Simulation summary

[ωB97M-V/SMD//B3LYP-D4] the aqueous cleavage of the Si-N bond of Si(OSiH3)2(NH2)-NHSiH3 (a cluster model of silicon oxynitride) by H3PO4, 3 further explicit waters, etchant at 1 mol/L, associative path (remark: this method missed its lab check): electronic energy of the product complex relative to the separated reactants = -104.5 kJ/mol
[ωB97M-V/SMD//B3LYP-D4] wet-chemical oxidation of the Ge-Si bond in SiGe (Ge(SiH₃)(OH)₂-SiH₃ cluster) by aqueous H₂O₂ containing H₃O⁺, stepwise oxidation by 1 molar preassociated etchant with 3 added explicit waters (remark: this method missed its lab check): electronic energy of the product complex relative to the separated reactants = -512.8 kJ/mol
[ωB97M-V/SMD//B3LYP-D4] aqueous cleavage of the Si-O bond of Si(OH)2-O in the ring Si(OH)2O(SiH2O)3 (a cluster model of SiO2) by water, in neat water with 3 additional explicit waters, associative route (remark: this method missed its lab check): electronic energy of the product complex relative to the separated reactants = -31.3 kJ/mol
[ωB97M-V/SMD//B3LYP-D4] reaction of H₃PO₄ with Ga(OH)₂(H₂O)–AsH₂ (model compound for GaAs) that cleaves the Ga–As linkage in aqueous solution, 3 extra explicit H2O, [etchant] = 1 M, incoming ligand coordinates to the metal first (remark: this method missed its lab check; includes the metal's uptake of water; the metal may hold too few waters): electronic energy of the product complex relative to the separated reactants = -79.9 kJ/mol
[ωB97M-V/SMD//B3LYP-D4] aqueous etch step in which HF₂⁻ breaks the Si-O bond of the Zr-silicate cluster Si(OH)₃-OZr(OH)₃, 1 M etchant, 3 more waters treated explicitly, associative channel (remark: this method missed its lab check; includes the metal's uptake of water; the metal may hold too few waters; forms with a further bridge, which can be much lower, were left out): electronic energy of the product complex relative to the separated reactants = -127.0 kJ/mol
[ωB97M-V/SMD//B3LYP-D4] aqueous cleavage of the Si-Si bond of Si(OSiH3)(SiH3)(OH)-SiH3 (a cluster model of silicon with oxygen) by OH⁻, 1 M etchant, 3 more waters treated explicitly, associative channel (remark: this method missed its lab check): electronic energy of the product complex relative to the separated reactants = -190.2 kJ/mol
[ωB97M-V/SMD//B3LYP-D4] Si–N bond cleavage by aqueous HF₂⁻ in the silicon nitride cluster model Si(NH₂)₂F-NHSiH₃, no further explicit waters, etchant at 1 mol/L, associative path (remark: this method missed its lab check; with so few waters the separated reactants lie too high, so the etchant seems too reactive): electronic energy of the product complex relative to the separated reactants = -101.4 kJ/mol
[ωB97M-V/SMD//B3LYP-D4] the aqueous cleavage of the Si-O bond of Si(CH3)(OH)2-OSiH3 (a cluster model of a low-k organosilicate) by HF with HCl, 3 further explicit waters, etchant at 1 mol/L, its parts already together, associative path (remark: this method missed its lab check): electronic energy of the product complex relative to the separated reactants = -66.7 kJ/mol
[ωB97M-V/SMD//B3LYP-D4] aqueous cleavage of the B-N bond of B(OH)2-NHBH2 (a cluster model of boron nitride) by acid hydrolysis with H3O⁺, 1 M etchant, 3 more waters treated explicitly, associative channel (remark: this method missed its lab check; probably too high, as the hydronium must stay beside the bond): electronic energy of the product complex relative to the separated reactants = -54.7 kJ/mol
[ωB97M-V/SMD//B3LYP-D4] aqueous-phase water attack that cleaves the Si-O bond of a low-k carbon-doped oxide model (the Si(CH₃)₂(OH)-OSi(OH)₃ cluster), in neat water with 3 additional explicit waters, associative route (remark: this method missed its lab check): electronic energy of the product complex relative to the separated reactants = -43.7 kJ/mol
[ωB97M-V/SMD//B3LYP-D4] H₃O⁺-promoted hydrolysis of the Si–N bond of the Si3N4 model cluster Si(NH₂)₂F-N(SiH₃)₂ in water, 1 M etchant, 3 more waters treated explicitly, associative channel (remark: this method missed its lab check): electronic energy of the product complex relative to the separated reactants = -184.5 kJ/mol
[ωB97M-V/SMD//B3LYP-D4] the aqueous cleavage of the Si-N bond of Si(NH2)3-NHSi(CH3)3 (a cluster model of SiCN) by HF with H3O⁺, 3 further explicit waters, etchant at 1 mol/L, its parts already together, associative path (remark: this method missed its lab check): electronic energy of the product complex relative to the separated reactants = -286.6 kJ/mol
[ωB97M-V/SMD//B3LYP-D4] aqueous cleavage of the Si-Si bond of SiH3-SiH3 (a cluster model of silicon) by water (helped by NH3), 1 M etchant, 3 more waters treated explicitly, associative channel (remark: this method missed its lab check): electronic energy of the product complex relative to the separated reactants = -95.6 kJ/mol
[ωB97M-V/SMD//B3LYP-D4] neutral Si–O bond hydrolysis in SiF₃–OSiH₃ (SiO₂ cluster model) in water, in neat water with 3 additional explicit waters, associative route (remark: this method missed its lab check): electronic energy of the product complex relative to the separated reactants = -34.7 kJ/mol
[ωB97M-V/SMD//B3LYP-D4] aqueous-phase water attack that cleaves the Si-O bond of a low-k carbon-doped oxide model (the Si(OSiH₃)₂(CH₃)-OSiH₃ cluster), in neat water with 3 additional explicit waters, associative route (remark: this method missed its lab check): electronic energy of the product complex relative to the separated reactants = -21.7 kJ/mol
[ωB97M-V/SMD//B3LYP-D4] aqueous Si(NHSiH₃)₂(OH)-OSiH₃ + HF reaction (Si–O cleavage, silicon oxynitride cluster model), 1 M etchant, 3 more waters treated explicitly, associative channel (remark: this method missed its lab check): electronic energy of the product complex relative to the separated reactants = -41.8 kJ/mol
[ωB97M-V/SMD//B3LYP-D4] Si–O bond scission in aqueous Si(OH)₂F-OSi(OH)₃, a molecular model of SiO₂, by H2O with the aid of H₃PO₄, 1 M etchant, 3 more waters treated explicitly, associative channel (remark: this method missed its lab check): electronic energy of the product complex relative to the separated reactants = -54.9 kJ/mol
[ωB97M-V/SMD//B3LYP-D4] the aqueous cleavage of the Ti-O bond of TiF3-OTi(OH)3 (a cluster model of TiO2) by F⁻, 3 further explicit waters, etchant at 1 mol/L, a path on which the metal first binds the new group (remark: this method missed its lab check; includes the metal's uptake of water; the metal may hold too few waters; forms with a further bridge, which can be much lower, were left out): electronic energy of the product complex relative to the separated reactants = -106.4 kJ/mol
[ωB97M-V/SMD//B3LYP-D4] the aqueous oxidation of the Si-As bond of SiH2(OH)-AsH2 (a cluster model of arsenic-doped silicon) by peracetic acid, 3 further explicit waters, etchant at 1 mol/L, multistep oxidation (remark: this method missed its lab check): electronic energy of the product complex relative to the separated reactants = -437.7 kJ/mol
[ωB97M-V/SMD//B3LYP-D4] reaction of HF with Si(GeH₃)₂(OH)–GeH₃ (model compound for SiGe) that cleaves the Si–Ge linkage in aqueous solution, 1 M etchant, 3 more waters treated explicitly, associative channel (remark: this method missed its lab check): electronic energy of the product complex relative to the separated reactants = -123.4 kJ/mol
[ωB97M-V/SMD//B3LYP-D4] breaking of the Si-N bond by F⁻(aq) in silicon nitride modeled as the cluster Si(NH₂)₃-NH₂, 1 M etchant, 3 more waters treated explicitly, associative channel (remark: this method missed its lab check): electronic energy of the product complex relative to the separated reactants = -74.1 kJ/mol
[ωB97M-V/SMD//B3LYP-D4] aqueous-phase reaction of HF₂⁻ with Ge(OH)₃-GeH₃ (Ge cluster model) that breaks the Ge-Ge bond, 1 M etchant, 3 more waters treated explicitly, associative channel (remark: this method missed its lab check): electronic energy of the product complex relative to the separated reactants = -79.4 kJ/mol
[ωB97M-V/SMD//B3LYP-D4] aqueous Ge-O scission with the HF/H₃O⁺ pair as the etchant (Ge(OH)₃-OGe(OH)₃ cluster for GeO₂), 3 additional explicit water molecules, 1 M preassociated etchant, associative pathway (remark: this method missed its lab check): electronic energy of the product complex relative to the separated reactants = -72.2 kJ/mol
[ωB97M-V/SMD//B3LYP-D4] aqueous cleavage of the Si-Sb bond of SiH2(OH)-SbH2 (a cluster model of antimony-doped silicon) by OH⁻, 1 M etchant, 3 more waters treated explicitly, associative channel (remark: this method missed its lab check): electronic energy of the product complex relative to the separated reactants = -137.8 kJ/mol
[ωB97M-V/SMD//B3LYP-D4] aqueous Si-N scission with the HF/H₃O⁺ pair as the etchant (Si(CH₃)₂(NH₂)-NHSiH₃ cluster for SiCN), 3 additional explicit water molecules, 1 M preassociated etchant, associative pathway (remark: this method missed its lab check): electronic energy of the product complex relative to the separated reactants = -183.6 kJ/mol
[ωB97M-V/SMD//B3LYP-D4] aqueous cleavage of the Si-Si bond of SiF-Si across the dimer of a nine-atom cage cut from Si(100) and capped with H (a cluster model of silicon) by F⁻, 1 M etchant, 3 more waters treated explicitly, associative channel (remark: this method missed its lab check): electronic energy of the product complex relative to the separated reactants = -160.3 kJ/mol
[ωB97M-V/SMD//B3LYP-D4] HF-mediated Si–N bond cleavage in the Si(NH₂)₂(OH)-N(SiH₃)₂ cluster model of SiN_x in water, 1 M etchant, 3 more waters treated explicitly, associative channel (remark: this method missed its lab check): electronic energy of the product complex relative to the separated reactants = -142.8 kJ/mol
[ωB97M-V/SMD//B3LYP-D4] the aqueous cleavage of the Si-O bond of Si(OH)F2-OSi(OH)3 (a cluster model of SiO2) by F⁻, 3 further explicit waters, etchant at 1 mol/L, associative path (remark: this method missed its lab check): electronic energy of the product complex relative to the separated reactants = -105.5 kJ/mol
[ωB97M-V/SMD//B3LYP-D4] the aqueous cleavage of the Si-O bond of Si(OSiH3)(OH)2-OSiH3 (a cluster model of SiO2) by water (helped by H2PO4⁻), 3 further explicit waters, etchant at 1 mol/L, associative path (remark: this method missed its lab check): electronic energy of the product complex relative to the separated reactants = -38.5 kJ/mol
[ωB97M-V/SMD//B3LYP-D4] OH⁻ attack on the H-rich nitride or polysilazane model cluster SiH(NH₂)₂-NHSiH₃ in water with rupture of the Si–N bond, 1 M etchant, 3 more waters treated explicitly, associative channel (remark: this method missed its lab check): electronic energy of the product complex relative to the separated reactants = -93.8 kJ/mol
[ωB97M-V/SMD//B3LYP-D4] reaction of HBr with GaCl₂(H₂O)–PH₂ (model compound for GaP) that cleaves the Ga–P linkage in aqueous solution, explicit solvation by 3 extra waters, 1 molar etchant in preassociated form, bond from metal to entering group formed first (remark: this method missed its lab check; includes the metal's uptake of water; the metal may hold too few waters): electronic energy of the product complex relative to the separated reactants = -74.6 kJ/mol
[ωB97M-V/SMD//B3LYP-D4] HF attack on Si(OH)₂F-OH in water with cleavage of the Si-O bond, 1 M etchant, 3 more waters treated explicitly, associative channel (remark: this method missed its lab check): electronic energy of the product complex relative to the separated reactants = -59.1 kJ/mol